{"formula": "(001)-oriented InBa2O4 surface", "sg": "I4/mmm", "case": "19.8 Å thick film", "xc": "BLYP", "work function φ [eV]": 3.89}
{"formula": "Al3GaP3Sb", "sg": "P3m1", "case": "neutral V_Al center (next to 4 P), 32-atom simulation cell", "xc": "r²SCAN", "average outward relaxation of the first-neighbor shell around the defect [angstrom]": 0.028, "largest host-atom relaxation distance [angstrom]": 0.183}
{"formula": "Pt2S3Se", "sg": "P3m1", "case": "neutral Se_S center (site 3 of 6), 36-atom host supercell, chemical potentials taken from the elemental phases", "xc": "vdW-DF2", "remark": "doubtful: it includes the strain energy of another functional's geometry", "formation energy E_f [eV]": 0.41}
{"formula": "(110)-oriented ZnLa2Mg surface", "sg": "P4/mmm", "case": "5.3 Å thick film", "xc": "vdW-DF-cx", "work function φ [eV]": 2.22}
{"formula": "(100)-oriented W4TaTi3 surface", "sg": "Cmm2", "case": "4.7 Å thick film", "xc": "optB88-vdW", "remark": "doubtful: it includes the strain energy of another functional's geometry", "surface energy γ [J/m^2]": 2.89}
{"formula": "Ga5AlSn", "sg": "P4/mmm", "case": "neutral C interstitial, 28-atom cell", "xc": "HISS", "density of electronic states g(E) within roughly 0.4 eV on either side of the Fermi level [states/eV per atom]": 0.349}
{"formula": "HfZnAl2", "sg": "P4/mmm", "case": "In substituting for Zn, 1 in 8", "xc": "LDA", "density of electronic states g(E) within roughly 0.4 eV on either side of the Fermi level [states/eV per atom]": 0.271}
{"formula": "CrW2Se4Te2", "sg": "P3m1", "case": "N_Se center (site 1 of 4), 1 in every 16 substituted", "xc": "SCAN", "remark": "doubtful: the moment doesn't fit the electron count, so bands are partly filled on this k-mesh", "total spin magnetic moment of the cell [μB]": 10.62, "largest local spin magnetic moment μ_spin [μB]": 3.113}
{"formula": "Au2RhSc", "sg": "P4/mmm", "case": "W_Sc center, 1 in every 8 substituted", "xc": "HSE06", "energy of substitution [eV]": 5.58}
{"formula": "(110)-oriented ZnAg2Mg surface", "sg": "Fm-3m", "case": "11.3 Å thick film", "xc": "WC", "computed electronic band gap [eV]": 0.00}
{"formula": "In2S3", "sg": "Pbam", "case": "Br_S center (site 2 of 3), 1 in every 24 substituted", "xc": "rVV10", "remark": "doubtful", "energy of substitution [eV]": 0.27}
{"formula": "Ge2SeO3", "sg": "P2_1", "xc": "LAK", "remark": "doubtful: it includes the strain energy of another functional's geometry", "formation energy [eV/atom]": -1.34}